DFT results

When the Sn_Si defect in low quartz (SiO2) (charge -1, spin 1/2, about C1 symmetry, nucleus: Si with 4 O at 1.57 to 1.63 Å, 3.37 Å from the atom with the most spin) is calculated with DD-PBE0 on HSE06 geometries (remark: a lower, rearranged state exists; the isotropic part lacks core polarization), the isotropic HFCC of ²⁹Si is -13.6 MHz and the ²⁹Si dipolar hyperfine coupling T (A∥ = a_iso + 2T) is -0.80 MHz.
We ran r²SCAN with a full core hole on an O atom (neighbours Ga at 1.82 Å (which has 4 O), Ga at 1.84 Å (4 O), Zn at 2.05 Å (6 O); 2.88 Å from the defect) at an O vacancy (charge 0; the missing O was bonded to 2 Ga and 1 Zn; nearest metals Ga at 1.1 Å, Zn at 2.1 Å, Ga at 2.8 Å, Ga at 3.0 Å and Ga at 3.2 Å) in amorphous InGaZnO4 (1 eV broadening, energy scale calibrated to ZnO's measured peak) (remark: not checked against measurements; a learned potential made the glass) and found that its O K-edge XAS peak cross-section (1st of 4 peaks) is 0.79 Mb, its σ_peak (O K-edge, 2nd of 4 peaks) is 0.91 Mb, its photoabsorption cross-section σ at the 3rd of 4 O K-edge peaks is 0.91 Mb and its O K-edge absorption cross section at the 4th of 4 peaks is 0.78 Mb.
We ran PBEsol on r²SCAN+rVV10 geometries on a short-circuited TaN(111)/HfO2(001)/TaN(111) capacitor with a polar Pca2_1 film and Ta-terminated electrodes (single-domain slab with 8 cation planes, rock-salt-structured TaN strained to match it, abrupt contacts, P = 0 for cubic fluorite) (remark: not checked against measurements; an electrode reconstructed) and found that its out-of-plane electric field Ez inside the film (negative if antiparallel to P) is 3.5 MV/cm.
When the reaction [C6H6N]* + Hf(MeCp)2Me(OMe) → Me* + [C6H6N]Hf(MeCp)2(OMe) (Hf(MeCp)2Me(OMe) = methoxo(methyl)bis(methylcyclopentadienyl)hafnium) at a full inhibitor layer of aniline (bound by aniline + OH* → C6H6N* + H2O; 4.2 per nm²) on a-HfO2 (6.7 OH/nm²) (1.19 nm² periodic slab model) is calculated with HSE06-D3(BJ)//r²SCAN+rVV10 (remark: not checked against measurements; a higher saddle may lie on the way; from a constrained structure, not a true saddle; one patch of a glass that a learned potential made), the ΔETS (vs. separated reactants) is 1.76 eV and the barrier height measured from the adsorbed state is 2.61 eV.
We ran BEEF-vdW on rescaled rev-vdW-DF2 geometries on outward migration of nitrogen at Ru(0001) (10.5 N/nm² adlayer (6 per cell), initial state: weakest-bound atom at its most stable site up to 2.15 Å deep, final state: at its most stable surface site, others adsorbed throughout) (remark: not checked against measurements) and found that its zero-point-exclusive overall barrier height is 1.24 eV.
When the reaction H* + H* → H2(g) (recombinative desorption) at the two atoms of one dimer (Si-H and Si-H) on H-passivated Si(001)-(2×1) (2.36 nm² simulation cell) is calculated with r²SCAN+rVV10, the d(H–H) at the TS (bond formed) is 0.96 Å, the TS bond length of the shorter of the two Si–H bonds that are cleaved is 1.69 Å, the TS bond length of the longer of the two Si–H bonds that are cleaved is 2.12 Å and the lower bound on the magnitude of the imaginary frequency at the transition state is 834 cm-1.
We ran scalar-relativistic r²SCAN on an isolated system of one neutral lithium atom and one neutral silver atom (lowest-energy electronic state found) and found that its highest occupied molecular orbital energy at a separation of 0.1 Å is -4.14 eV, its highest occupied molecular orbital energy at a separation of 0.125 Å is -4.10 eV, its highest occupied molecular orbital energy at a separation of 0.15 Å is -4.08 eV, its highest occupied molecular orbital energy at a separation of 0.2 Å is -4.04 eV, its highest occupied molecular orbital energy at a separation of 0.25 Å is -3.81 eV and its highest occupied molecular orbital energy at a separation of 0.3 Å is -3.97 eV.